First-principles data

Crystal; Case; Method; Remark; ¹⁷⁷Hf isotropic hyperfine parameter a_iso [MHz]; ¹⁷⁷Hf dipolar HFC A_dip (A∥ = A_iso + 2A_dip) [MHz]
monoclinic hafnium oxide; Ni interstitial defect (Ni_i), charge -1, spin 1/2, about C1 symmetry, nucleus: Hf with 7 O at 2.06 to 2.32 Å and 1 Ni at 2.56 Å, 2.56 Å from the atom with the most spin; hybrid DFT (HSE06); "hardly checked against measurements for such a metal; this charge is never the stable one; the orbital term is left out, and may be large; the isotropic part lacks core polarization"; 15.6; 3.72